Sc₄Sb₃Se (Pmm2, no. 25), Te_Se defect, 1 in 4 | rMS-RPBEl | density of states within about 0.4 eV of the Fermi energy: 0.376 states/eV per atom
AlNiSc (P31m, no. 157) | M06-SX | density of states within about 0.4 eV of the Fermi energy: 0.424 states/eV per atom